OH-terminated α-cristobalite SiO₂(101) bearing 4.9 single Si–OH groups per square nanometer, C atom (in C2H6Ga; bonded to 2 H, C and Ga) of the adsorbed product of the step O-GaEt2* → O-GaHEt* + CH2=CH2 (earlier: GaEt3 binds at O-H and loses Et as C2H6), surface coverage 0.61 nm⁻² | PBEsol ΔSCF on r2SCAN+rVV10 geometries (remark: not checked against measurements; the product may have lower forms) | ΔBE(C 1s) relative to C bonded to 2 H, C and Ga in gaseous GaEt3 0.03 eV
Ge(100)-(2×1):H with H–Ge–Ge–H dimers, C atom (in C2H5Zn; bonded to 2 H, C and Zn) of the adsorbed product of the step Ge-H* + ZnEt2 → Ge-ZnEt* + C2H6, surface coverage 0.78 nm⁻² | HSE06 ΔSCF on r2SCAN+rVV10 geometries (remark: not checked against measurements; the product may have lower forms) | ΔE_B(C 1s) vs. C bonded to 2 H, C and Zn in the free ZnEt2 molecule -1.07 eV
hydroxylated α-Al₂O₃(0001) surface with 5.1 terminal and 5.1 bridging OH groups per nm², C atom (in C3H9Si; bonded to 3 H and Si; one of 3 alike) of the adsorbed product of the step O-H* + SiMe3(NMe2) → O-SiMe3* + HNMe2, surface coverage 0.73 nm⁻² | PBEsol ΔSCF on r2SCAN+rVV10 geometries (remark: not checked against measurements; the product may have lower forms) | shift in carbon 1s binding energy from its value for C bonded to 3 H and one Si in N,N-dimethyltrimethylsilylamine vapour -0.47 eV
amorphous HfO₂ with 6.7 OH groups/nm², C atom (in C9H21O3Ti; bonded to 3 H and C; one of 6 alike) of the adsorbed product of the step O-H* + Ti(OiPr)4 → O-Ti(OiPr)3* + iPrOH, surface coverage 0.84 nm⁻² | PBEsol ΔSCF on r2SCAN+rVV10 geometries (remark: not checked against measurements; one small patch, and a learned potential made the glass; the product may have lower forms) | core-level C 1s binding-energy shift (relative to C bonded to 3 H and C in gaseous Ti(OiPr)4) -0.74 eV
Cl:Si₀.₅Ge₀.₅(100)-(2×1) with both atoms of every dimer singly Cl-terminated, C atom (in C2H6Ga; bonded to 3 H and Ga; one of 2 alike) of reacted GaMe3 (split into C2H6ClGa (with Cl from the slab, on Cl) and CH3 (on Ge)), surface coverage 0.82 nm⁻² | HSE06 ΔSCF on r2SCAN+rVV10 geometries (remark: not checked against measurements; one random arrangement of the alloy; other products may be lower) | shift in carbon 1s binding energy from that of carbon bonded to 3 H and Ga in trimethylgallium vapour -0.47 eV
pristine aluminum (111) substrate, C atom (bonded to 2 H, N and C; one of 4 alike) of intact adsorbed Hf(NEtMe)4, surface coverage 0.69 nm⁻² | PBEsol ΔSCF on r2SCAN+rVV10 geometries (remark: not checked against measurements) | core-level C 1s binding-energy shift (relative to C bonded to 2 H, N and C in gaseous Hf(NEtMe)4, after adding the adsorbate-free surface's work function) -0.71 eV
anatase TiO₂(001) hydroxylated to 4.7 terminal OH groups/nm², C atom (bonded to 2 H, N and C; one of 2 alike) of intact adsorbed trimethyl(pyrrolidino)silane, surface coverage 0.78 nm⁻² | r2SCAN ΔSCF on r2SCAN+rVV10 geometries (remark: not checked against measurements; the real surface's full reconstruction is left out; at best metastable, as a reacted form is lower) | core-level C 1s binding-energy shift (relative to C bonded to 2 H, N and C in gaseous SiMe3(NC4H8)) -0.54 eV | initial-state part of the C 1s shift (relative to C bonded to 2 H, N and C in gaseous SiMe3(NC4H8)) 0.81 eV | final-state (screening) part of the C 1s shift (relative to C bonded to 2 H, N and C in gaseous SiMe3(NC4H8)) -1.35 eV
bare GaN(10-10), C atom (in C8H13Pt; bonded to 3 C, and to N of the surface) of reacted Pt(MeCp)Me3 (split into C8H13Pt (on Ga and N) and CH3 (on Ga)), coverage 1.01 per nm² | HSE06 ΔSCF on r2SCAN+rVV10 geometries (remark: not checked against measurements; other products may be lower) | core-level C 1s binding-energy shift (relative to C bonded to 3 C and Pt in gaseous Pt(MeCp)Me3) 1.05 eV